rev-vdW-DF2 gives the reaction MoH2Cp2* → MoH2(cyclo[CCHCHCHCH])(Cp)* + H* on Mo(321) precovered with 1.8 (Cp) per nm² (1.67 nm² of surface per periodic cell) (remark: this method missed its lab check on clean surfaces' barriers; any barrier to entering the layer is left out) an energy of the transition state relative to the gas-phase reactant of -2.79 eV.